Calculated properties

Formula; Space group; Case; Method; Result
Al3PAsSb; P3m1; -3% biaxial strain in the (0001) plane; DFT-r2SCAN; "energy difference ΔE with respect to the unstrained lattice 22.58 meV/atom; direction-averaged in-plane stress σip (positive for tension) -5.212 GPa"
Al2ZrO5; Cmcm; +1.12% shear strain between [100] and [001]; rigid-ion Morse (force field); "energy difference ΔE with respect to the unstrained lattice 0.422 meV/atom; shearing stress 1.076 GPa"
Al3GaZn2O8; Cm, #8; -2% uniaxial strain along [001]; SevenNet-l3i5 (machine-learned potential); "energy difference ΔE with respect to the unstrained lattice 1.931 meV/atom; σ (uniaxial, tension positive) -3.015 GPa"
AlGa3Sb4; Pmm2, #25; +1.5% uniaxial strain along [010]; PET-MAD-S 1.6+D3(BJ) (machine-learned potential); "energy difference ΔE with respect to the unstrained lattice 1.456 meV/atom; σ (uniaxial, tension positive) 1.100 GPa"
rutile MgF2; P42/mnm; -3.6% biaxial strain in the (001) plane; PET-OMAD-S (machine-learned potential); "energy difference ΔE with respect to the unstrained lattice 17.42 meV/atom; direction-averaged in-plane stress σip (positive for tension) -7.352 GPa"
MgSc2C2; P-6m2; -1% biaxial strain in the (0001) plane; DFT-PBE; "energy difference ΔE with respect to the unstrained lattice 2.590 meV/atom; direction-averaged in-plane stress σip (positive for tension) -2.463 GPa"
Ge3SiO8; P2, #3; +4.5% uniaxial strain along [100]; CHGNet 0.3.0 (machine-learned potential); "energy difference ΔE with respect to the unstrained lattice 13.08 meV/atom; σ (uniaxial, tension positive) 10.12 GPa"
V2O5; P-1, #2; +2% biaxial strain in the (100) plane; PBE+D3(BJ); "energy difference ΔE with respect to the unstrained lattice 7.581 meV/atom; direction-averaged in-plane stress σip (positive for tension) 4.778 GPa"
wurtzite MgTe; -; +2.4% biaxial strain in the (0001) plane; PET-MAD-S 1.6 (machine-learned potential); "energy difference ΔE with respect to the unstrained lattice 7.370 meV/atom; direction-averaged in-plane stress σip (positive for tension) 1.420 GPa"
HgInAlTe4; I-4; +2.4% uniaxial strain along [110]; MACE-MPA-0 (machine-learned potential); "energy difference ΔE with respect to the unstrained lattice 2.129 meV/atom; σ (uniaxial, tension positive) 0.778 GPa"
B1 YN; -; -0.8% uniaxial strain along [110]; PET-OMat-S+D3(BJ) (machine-learned potential); "energy difference ΔE with respect to the unstrained lattice 0.897 meV/atom; σ (uniaxial, tension positive) -2.454 GPa"
Sn2PbBaO6; Amm2, #38; +1% biaxial strain in the (001) plane, other dimensions held; DFT-PBEsol; "energy difference ΔE with respect to the unstrained lattice 2.906 meV/atom; direction-averaged in-plane stress σip (positive for tension) 3.320 GPa"